DFT results

[rev-vdW-DF2] BHOC(CH3)(CHC(CH3)(O))* on Mo(111): shortest bond from adsorbate B to surface Mo = 2.29 Å, shortest bond from adsorbate H to surface Mo = 1.86 Å, shortest bond from adsorbate O to surface Mo = 2.03 Å, shortest bond from adsorbate C to surface Mo = 2.24 Å, B-H bond length within the adsorbate = 1.32 Å, B-O bond length within the adsorbate = 1.46 Å